At the harmonic transition-state theory on r2SCAN+rVV10//rev-vdW-DF2 level, Ti(NH)F₃* + H* -> Ti(NH)F₂* + HF* on N/Ti-terminated TiN (100) (remark: the same calculation in rev-vdW-DF2 missed its lab check on barriers; freeing the products takes more than this barrier; only an estimate, as no saddle converged; a reactant or product has no intact minimum) shows a log10 of the forward rate constant in s⁻¹ at 200 °C, per site at unit coverages of -8.3, a log10 of the forward rate constant in s⁻¹ at 300 °C, per site at unit coverages of -4.5 and a log10 of the forward rate constant in s⁻¹ at 400 °C, per site at unit coverages of -1.8.

At the harmonic transition-state theory on rev-vdW-DF2 level, the step in which adsorbed RuO₃(OH) and adsorbed H react to give adsorbed RuO₃ and adsorbed H₂O on Ru(0001) (remark: this method missed its lab check on barriers; a lower path, on which other bonds change too, may exist) shows a log10 of the forward rate constant in s⁻¹ at 200 °C, per site at unit coverages of -1.8, a log10 of the forward rate constant in s⁻¹ at 300 °C, per site at unit coverages of 1.1, a log10 of the forward rate constant in s⁻¹ at 400 °C, per site at unit coverages of 3.1 and a log10 k_b (s⁻¹ per site, unit coverages) at 300 °C of 1.4.

At the harmonic transition-state theory on RPBE//rev-vdW-DF2 level, Al(Me-amd)Cl* → Al(Me-amd)* + Cl* on the Al/Rh-terminated RhAl(110) surface (Me-amd: N,N'-dimethylacetamidinate) shows a log₁₀ of the forward rate constant k_f (s⁻¹) at 200 °C of 13.0, a log₁₀ of the forward rate constant k_f (s⁻¹) at 300 °C of 13.1, a log₁₀ of the forward rate constant k_f (s⁻¹) at 400 °C of 13.1 and a log10 k_b (s⁻¹ per site, unit coverages) at 300 °C of 10.1.

At the harmonic transition-state theory on optB88-vdW//rev-vdW-DF2 level, *MoF₅ + *SiCl₃ → *MoF₄ + *SiCl₃F on Si-terminated tetragonal-phase MoSi₂(112) (remark: the same calculation in rev-vdW-DF2 missed its lab check on barriers; a lower path, on which other bonds change too, may exist; further bonds break past the saddle) shows a log10 of the forward rate constant in s⁻¹ at 200 °C, per site at unit coverages of 2.2, a log10 of the forward rate constant in s⁻¹ at 300 °C, per site at unit coverages of 4.0, a log10 of the forward rate constant in s⁻¹ at 400 °C, per site at unit coverages of 5.3 and a log10 k_b (s⁻¹ per site, unit coverages) at 300 °C of 5.8.

At the harmonic transition-state theory on r2SCAN+rVV10//rev-vdW-DF2 level, the surface step cyclo[CH(SiH₂)CHCHCHCH]* → (Cp)* + SiH₂* on the Si-terminated C54-TiSi₂(111) surface (remark: the same calculation in rev-vdW-DF2 missed its lab check on barriers) shows a log₁₀ of the forward rate constant k_f (s⁻¹) at 200 °C of 7.6, a log₁₀ of the forward rate constant k_f (s⁻¹) at 300 °C of 8.5 and a log₁₀ of the forward rate constant k_f (s⁻¹) at 400 °C of 9.0.

At the harmonic transition-state theory on optB88-vdW//rev-vdW-DF2 level, the reaction Rh(cod)(Cp)* + O* → Rh(cod)* + cyclo[CH(O)CHCHCHCH]* on Rh(111) (cod: 1,5-cyclooctadiene) (remark: the same calculation in rev-vdW-DF2 missed its lab check on barriers; only an estimate, as no saddle converged) shows a log10 of the forward rate constant in s⁻¹ at 200 °C, per site at unit coverages of 2.6, a log10 of the forward rate constant in s⁻¹ at 300 °C, per site at unit coverages of 4.4, a log10 of the forward rate constant in s⁻¹ at 400 °C, per site at unit coverages of 5.6 and a log10 k_b (s⁻¹ per site, unit coverages) at 300 °C of -5.1.

At the harmonic transition-state theory on optB88-vdW//rev-vdW-DF2 level, the step in which adsorbed OCHNCHO and adsorbed O react to give adsorbed OCHNCO and adsorbed OH on Cu(111) (remark: the same calculation in rev-vdW-DF2 missed its lab check on barriers) shows a log10 of the forward rate constant in s⁻¹ at 200 °C, per site at unit coverages of -2.1, a log10 of the forward rate constant in s⁻¹ at 300 °C, per site at unit coverages of 0.6, a log10 of the forward rate constant in s⁻¹ at 400 °C, per site at unit coverages of 2.5 and a log10 k_b (s⁻¹ per site, unit coverages) at 300 °C of 3.2.

According to harmonic transition-state theory on r2SCAN+rVV10//rev-vdW-DF2, the CH₂NH₂* fragmentation step giving CH₂* + NH₂* on a NiAl(110) slab with an Al/Ni mixed termination (remark: the same calculation in rev-vdW-DF2 missed its lab check on barriers) has a log₁₀ of the forward rate constant k_f (s⁻¹) at 200 °C of 1.5, a log₁₀ of the forward rate constant k_f (s⁻¹) at 300 °C of 3.7, a log₁₀ of the forward rate constant k_f (s⁻¹) at 400 °C of 5.2 and a log10 k_b (s⁻¹ per site, unit coverages) at 300 °C of 3.2.

According to harmonic transition-state theory on RPBE//rev-vdW-DF2, the reaction chain-C6* → CCCC* + C2* on Ir(211) (chain-C6: a chain of bare carbon atoms) has a log₁₀ of the forward rate constant k_f (s⁻¹) at 200 °C of 3.7, a log₁₀ of the forward rate constant k_f (s⁻¹) at 300 °C of 5.5, a log₁₀ of the forward rate constant k_f (s⁻¹) at 400 °C of 6.7 and a log10 k_b (s⁻¹ per site, unit coverages) at 300 °C of -3.4.

At the harmonic transition-state theory on RPBE//rev-vdW-DF2 level, the Al(CH₂CHCH₂)(C₂H₅)₂* fragmentation step giving Al(CH₂CHCH₂)(C₂H₅)* + C₂H₅* on an IrAl(110) slab with an Al/Ir mixed termination shows a log₁₀ of the forward rate constant k_f (s⁻¹) at 200 °C of 12.0, a log₁₀ of the forward rate constant k_f (s⁻¹) at 300 °C of 12.2, a log₁₀ of the forward rate constant k_f (s⁻¹) at 400 °C of 12.3, a log10 k_b (s⁻¹ per site, unit coverages) at 300 °C of 6.8 and a common logarithm of the reaction probability per molecule striking the surface from the gas at 300 °C of 0.0.

At the harmonic transition-state theory on r2SCAN+rVV10//rev-vdW-DF2 level, *SiH₂I → *SiH₂ + *I on the Co/Si-terminated CoSi(100) facet (remark: the same calculation in rev-vdW-DF2 missed its lab check on barriers; the saddle has no imaginary mode on a rigid slab; the slab's lower magnetic state isn't used) shows a log₁₀ of the forward rate constant k_f (s⁻¹) at 200 °C of 10.7, a log₁₀ of the forward rate constant k_f (s⁻¹) at 300 °C of 11.0, a log₁₀ of the forward rate constant k_f (s⁻¹) at 400 °C of 11.3 and a log10 k_b (s⁻¹ per site, unit coverages) at 300 °C of 12.1.

According to harmonic transition-state theory on rev-vdW-DF2, the reaction SiH3N(C(CH3)(NCH3))(CH3)* → Me-amd* + SiH3* on Si-terminated NiSi2(111) (Me-amd: N,N'-dimethylacetamidinate) (remark: this method missed its lab check on barriers; it probably has a faster way to split) has a log₁₀ of the forward rate constant k_f (s⁻¹) at 200 °C of 8.3, a log₁₀ of the forward rate constant k_f (s⁻¹) at 300 °C of 8.9, a log₁₀ of the forward rate constant k_f (s⁻¹) at 400 °C of 9.4, a log10 k_b (s⁻¹ per site, unit coverages) at 300 °C of 1.6 and a common logarithm of the reaction probability per molecule striking the surface from the gas at 300 °C of -1.1.

According to harmonic transition-state theory on r2SCAN+rVV10//rev-vdW-DF2, the surface reaction SiHOH_ads → SiOH_ads + H_ads on single-crystal Mo(110) (remark: the same calculation in rev-vdW-DF2 missed its lab check on barriers) has a log₁₀ of the forward rate constant k_f (s⁻¹) at 200 °C of 13.0, a log₁₀ of the forward rate constant k_f (s⁻¹) at 300 °C of 13.0, a log₁₀ of the forward rate constant k_f (s⁻¹) at 400 °C of 13.0 and a log10 k_b (s⁻¹ per site, unit coverages) at 300 °C of 9.2.

At the harmonic transition-state theory on rev-vdW-DF2 level, the reaction Ta(NH2)Br5* → Ta(NH2)Br4* + Br* on N-terminated ε-TaN(10-11) (remark: this method missed its lab check on barriers; no saddle, as the path falls straight to the products; a reactant or product has no intact minimum; further bonds break past the saddle) shows a log₁₀ of the forward rate constant k_f (s⁻¹) at 200 °C of 12.3, a log₁₀ of the forward rate constant k_f (s⁻¹) at 300 °C of 12.2 and a log₁₀ of the forward rate constant k_f (s⁻¹) at 400 °C of 12.2.

According to harmonic transition-state theory on r2SCAN+rVV10//rev-vdW-DF2, the reaction Ir(cod)* → Ir* + cod* on Si-terminated IrSi(011) (axes b < a < c) (cod: 1,5-cyclooctadiene) (remark: the same calculation in rev-vdW-DF2 missed its lab check on barriers; only an estimate, as no saddle converged) has a log₁₀ of the forward rate constant k_f (s⁻¹) at 200 °C of -17.0, a log₁₀ of the forward rate constant k_f (s⁻¹) at 300 °C of -11.5, a log₁₀ of the forward rate constant k_f (s⁻¹) at 400 °C of -7.6 and a log10 k_b (s⁻¹ per site, unit coverages) at 300 °C of 1.6.

At the harmonic transition-state theory on r2SCAN+rVV10//rev-vdW-DF2 level, SiCl₃I* → SiCl₃* + I* on the Si-terminated NbSi₂(101̄2) surface (remark: the same calculation in rev-vdW-DF2 missed its lab check on barriers) shows a log₁₀ of the forward rate constant k_f (s⁻¹) at 200 °C of 9.3, a log₁₀ of the forward rate constant k_f (s⁻¹) at 300 °C of 9.9, a log₁₀ of the forward rate constant k_f (s⁻¹) at 400 °C of 10.3, a log10 k_b (s⁻¹ per site, unit coverages) at 300 °C of -2.3 and a common logarithm of the reaction probability per molecule striking the surface from the gas at 300 °C of -2.2.

According to harmonic transition-state theory on r2SCAN+rVV10//rev-vdW-DF2, Al(N(CH₃)₂)Cp* → Al(N(CH₃)₂)* + Cp* on Al/Co-terminated CoAl(110) (* = adsorbed) (remark: the same calculation in rev-vdW-DF2 missed its lab check on barriers; the slab's lower magnetic state isn't used) has a log₁₀ of the forward rate constant k_f (s⁻¹) at 200 °C of 7.7, a log₁₀ of the forward rate constant k_f (s⁻¹) at 300 °C of 8.8, a log₁₀ of the forward rate constant k_f (s⁻¹) at 400 °C of 9.5 and a log10 k_b (s⁻¹ per site, unit coverages) at 300 °C of 9.2.

At the harmonic transition-state theory on r2SCAN+rVV10//rev-vdW-DF2 level, the reaction cyclo[CCHCH(O)CHCHCH]* → cyclo[CCH(O)CHCCHCH]* + H* on W(110) (remark: the same calculation in rev-vdW-DF2 missed its lab check on barriers) shows a log₁₀ of the forward rate constant k_f (s⁻¹) at 200 °C of 2.5, a log₁₀ of the forward rate constant k_f (s⁻¹) at 300 °C of 4.4, a log₁₀ of the forward rate constant k_f (s⁻¹) at 400 °C of 5.7 and a log10 k_b (s⁻¹ per site, unit coverages) at 300 °C of 4.0.

At the harmonic transition-state theory on optB88-vdW//rev-vdW-DF2 level, the surface reaction CH₃NCH₂* → CH₂NCH₂* + H* on the Ni-terminated δ-Ni₂Si(100) surface (axes b < a < c) (remark: the same calculation in rev-vdW-DF2 missed its lab check on barriers) shows a log₁₀ of the forward rate constant k_f (s⁻¹) at 200 °C of 4.9, a log₁₀ of the forward rate constant k_f (s⁻¹) at 300 °C of 6.1, a log₁₀ of the forward rate constant k_f (s⁻¹) at 400 °C of 6.9, a log10 k_b (s⁻¹ per site, unit coverages) at 300 °C of 9.7 and a common logarithm of the reaction probability per molecule striking the surface from the gas at 300 °C of 0.0.

According to harmonic transition-state theory on optB88-vdW//rev-vdW-DF2, the surface reaction CH₃C(O)N_ads → CH₃CO_ads + N_ads on single-crystal Ni(111) (remark: the same calculation in rev-vdW-DF2 missed its lab check on barriers) has a log₁₀ of the forward rate constant k_f (s⁻¹) at 200 °C of 2.0, a log₁₀ of the forward rate constant k_f (s⁻¹) at 300 °C of 3.8, a log₁₀ of the forward rate constant k_f (s⁻¹) at 400 °C of 5.1 and a log10 k_b (s⁻¹ per site, unit coverages) at 300 °C of 6.8.

According to harmonic transition-state theory on rev-vdW-DF2, *C₂H₅ → *C₂H₄ + *H on the Al/Sc-terminated Al₃Sc(111) facet (remark: this method missed its lab check on barriers) has a log₁₀ of the forward rate constant k_f (s⁻¹) at 200 °C of 6.4, a log₁₀ of the forward rate constant k_f (s⁻¹) at 300 °C of 7.7, a log₁₀ of the forward rate constant k_f (s⁻¹) at 400 °C of 8.7 and a log10 k_b (s⁻¹ per site, unit coverages) at 300 °C of 6.8.

According to harmonic transition-state theory on rev-vdW-DF2, the surface reaction Al(N(CH₃)₂)2I(ads) → Al(N(CH₃)₂)2(ads) + I(ads) on aluminum-terminated γ-TiAl(110) (remark: this method missed its lab check on barriers) has a log₁₀ of the forward rate constant k_f (s⁻¹) at 200 °C of 10.3, a log₁₀ of the forward rate constant k_f (s⁻¹) at 300 °C of 10.7, a log₁₀ of the forward rate constant k_f (s⁻¹) at 400 °C of 11.0, a log10 k_b (s⁻¹ per site, unit coverages) at 300 °C of 11.0 and a common logarithm of the reaction probability per molecule striking the surface from the gas at 300 °C of 0.0.

At the harmonic transition-state theory on r2SCAN+rVV10//rev-vdW-DF2 level, the elementary step PH₃* → PH₂* + H* on the Si-terminated (011) surface of MnP-type RhSi (axes b < a < c) (remark: the same calculation in rev-vdW-DF2 missed its lab check on barriers; the barrier may be too low, as DFT didn't follow the whole path) shows a log₁₀ of the forward rate constant k_f (s⁻¹) at 200 °C of 9.0, a log₁₀ of the forward rate constant k_f (s⁻¹) at 300 °C of 9.6, a log₁₀ of the forward rate constant k_f (s⁻¹) at 400 °C of 10.1, a log10 k_b (s⁻¹ per site, unit coverages) at 300 °C of 6.5 and a common logarithm of the reaction probability per molecule striking the surface from the gas at 300 °C of 0.0.

According to harmonic transition-state theory on rev-vdW-DF2, CH₂CH* → C₂H₂* + H* on the Al-terminated Al₃Ti(110) surface (remark: this method missed its lab check on barriers) has a log₁₀ of the forward rate constant k_f (s⁻¹) at 200 °C of 7.6, a log₁₀ of the forward rate constant k_f (s⁻¹) at 300 °C of 8.6, a log₁₀ of the forward rate constant k_f (s⁻¹) at 400 °C of 9.2 and a log10 k_b (s⁻¹ per site, unit coverages) at 300 °C of 7.4.